Computed values

Compound, Space group, Case, experiment, Method, Result
ZrCoLa2O6, "P4/mmm, no. 123", -, -, PBEsol, density of states within about 0.2 eV of the Fermi energy 0.177 states/eV per atom
AgSi4, Fmmm, -, -, PBE, density of states within about 0.4 eV of the Fermi energy 0.326 states/eV per atom
NbMo2CrN4, P2/m, -1.5% biaxial strain in the (100) plane, -, AM05, density of states within about 0.2 eV of the Fermi energy 0.545 states/eV per atom; max. atomic spin moment m_s 0.000 Bohr magnetons
MnCuSb, "I-4m2, no. 119", -, "MnCuSb (cubic, F-43m): ordered moment = 3.9 μB (for Mn, 4.2 K)", r2SCAN, density of states within about 0.4 eV of the Fermi energy 0.177 states/eV per atom; max. atomic spin moment m_s 4.195 Bohr magnetons
rutile NiF2, "P42/mnm, no. 136", -, "density = 4.72 g/cm³ (pycnometry in benzene), a = 4.65, c = 3.08 Å (rutile)", PBE, crystal density 4.655 g/cm³; mean nearest-neighbour distance 2.024 angstrom; unit-cell parameter a 4.720 angstrom; lattice constant c 3.097 angstrom; average distance from the Ni site to its 6 nearest neighbors 2.028 angstrom
SiC7, "P-43m, no. 215", "ε_biax = +2% in the (001) plane, all other strains zero", -, PBEsol, calculated band gap 2.18 eV
CsCl-type AlPt, -, "biaxial ε_∥ = +1.5%, (001) plane", -, LDA, average volume per atom 14.0 A^3/atom
CdBrI, -, "free-standing 2D crystal, ε_biax = +1.6% in plane", -, PBEsol, "ΔE vs. the undeformed cell 2.302 meV atom⁻¹; average in-plane stress σ_2D (+ tensile, − compressive) 0.561 N/m"